{"compound": "Mg4Zn3O7", "space_group": "R3m", "system": "biaxially strained by +1% in the (0001) plane", "method": "DFT-PBEsol", "a [angstrom]": 3.030, "length of lattice vector c [angstrom]": 50.98, "calculated density [g/cm3]": 4.983, "average nearest-neighbour interatomic distance [angstrom]": 2.122, "shortest O–neighbor distance in the first coordination shell [angstrom]": 2.109, "longest center-to-vertex distance in the O coordination polyhedron [angstrom]": 2.148}
{"compound": "K2PdF4", "space_group": "P4/mmm", "method": "PET-MAD-S 1.6 (machine-learned potential)", "formation enthalpy [eV atom⁻¹]": -2.41}
{"compound": "aktashite (Cu6Hg3As4S12)", "system": "-2% [0001] uniaxial strain", "method": "DFT-PBEsol", "calculated lowest direct band-gap energy E_dir [eV]": 0.384}
{"compound": "NiAu2InSn", "space_group": "P3m1", "method": "PET-MAD-S 1.6 (machine-learned potential)", "V/N [Å^3/atom]": 19.8}
{"compound": "TiSi7C8", "space_group": "P3m1", "system": "biaxially strained by -4.5% in the (0001) plane", "method": "GFN1-xTB (tight binding)", "V/N [Å^3/atom]": 10.5}
{"compound": "Sr2LaTaAs4", "space_group": "C2/m", "system": "+0.5% [010] uniaxial strain", "method": "DFT-PBE", "longest center-to-vertex distance in the Sr coordination polyhedron [angstrom]": 3.237, "avg. transverse strain εT [%]": -0.138}
{"compound": "ordered MoSe1.25Te0.75", "space_group": "Pm", "method": "r2SCAN+D3(BJ)-ATM", "lowest zone-centre optic mode frequency (negative when imaginary) [1/cm]": 22.14}
{"compound": "ordered GaAs0.875P0.125", "space_group": "P3m1", "system": "biaxially strained by -0.8% in the (0001) plane", "method": "DFT-PBEsol", "strain perpendicular to the (0001) plane [%]": 0.309}